DFT results

the (110) 3C-silicon carbide surface [F$\bar{4}$3m, cubic] (6.2 Å film, hydrogen-capped) was studied in PBE+D3(BJ), where its surface energy γ relative to the bulk crystal and gas-phase H$_2$ equals 0.187 J/m².